{"compound": "HfZrCo", "space_group": "Fddd", "method": "r2SCAN meta-GGA", "calculated band gap with spin-orbit coupling [eV]": 0.00}
{"compound": "ZrNb4Ru5", "space_group": "P4/mmm", "method": "r2SCAN meta-GGA", "reflectance (450 nm) [%]": 62, "reflectance (550 nm) [%]": 54, "reflectance (633 nm) [%]": 51, "reflectance (650 nm) [%]": 50}
{"compound": "LaYb3S6", "space_group": "P2_1/m", "method": "r2SCAN+rVV10", "mean Bader basin volume (La) [Å³]": 20.2, "mean Bader basin volume (Yb) [Å³]": 14.4, "mean Bader basin volume (S) [Å³]": 27.8}
{"compound": "Ca5Ag4Al", "space_group": "P4/mmm", "method": "r2SCAN meta-GGA", "width of hyperbolic range [eV]": 0.00, "mean interband ε2 from 800 to 2500 nm": 17}
{"compound": "CsCeBeS4", "space_group": "P2_1/m", "method": "HSE06 hybrid DFT", "calculated band gap [eV]": 0.00}
{"compound": "ZnSO4", "space_group": "F-43m", "method": "r2SCAN meta-GGA", "electron density of states mass [m_e]": 0.53, "effective density of conduction states at 300 K [per cm³]": 9.6e+18, "distance to the next conduction band [eV]": 2.68, "distance to the next valence band [eV]": 0.00}
{"compound": "FeSb4", "space_group": "C222_1", "method": "r2SCAN meta-GGA", "electron mass (along a) [m_e]": 0.93, "electron mass (along c) [m_e]": 1.1, "electron mass (along b) [m_e]": 1.3}
{"compound": "Sc2Hf4Sn3N3", "space_group": "C2/c", "method": "r2SCAN meta-GGA", "electrons per atom (filled shells, Sc 3d)": 1.8, "band centre from the Fermi level (filled shells, Sc 3d) [eV]": -2.81, "electrons per atom (filled shells, Hf 5d)": 2.8, "band centre from the Fermi level (filled shells, Hf 5d) [eV]": -3.30, "electrons per atom (filled shells, Sn 5s)": 1.4, "band centre from the Fermi level (filled shells, Sn 5s) [eV]": -8.00}
{"compound": "Cr2WF8", "space_group": "P-1", "method": "r2SCAN+U", "field gradient Vzz (Cr) [×10²¹ V/m²]": -7.22, "field gradient's asymmetry (Cr)": 0.83, "quadrupole coupling size (Cr) [MHz]": 26.2, "highest NQR line (Cr) [MHz]": 14.5, "field gradient Vzz (W) [×10²¹ V/m²]": 24.3, "field gradient's asymmetry (W)": 0.15}
{"compound": "ScRu2Ge", "space_group": "P4/mmm", "method": "r2SCAN meta-GGA", "field gradient Vzz (Sc) [×10²¹ V/m²]": -0.30, "field gradient's asymmetry (Sc)": 0.00, "quadrupole coupling size (Sc) [MHz]": 1.61, "highest NQR line (Sc) [MHz]": 0.346, "field gradient Vzz (Ru) [×10²¹ V/m²]": -4.17, "field gradient's asymmetry (Ru)": 0.93}
{"compound": "VMn2Ni9", "space_group": "P4/mmm", "method": "r2SCAN meta-GGA", "largest spin moment within a sphere [μB]": 3.64}
{"compound": "Sr2Ir2CuSi3", "space_group": "Amm2", "method": "r2SCAN meta-GGA", "nearest neighbours (Cu–Si) [Å]": 2.39, "nearest neighbours (Ir–Si) [Å]": 2.41, "nearest neighbours (Sr–Si) [Å]": 3.14, "nearest neighbours (Sr–Cu) [Å]": 3.15}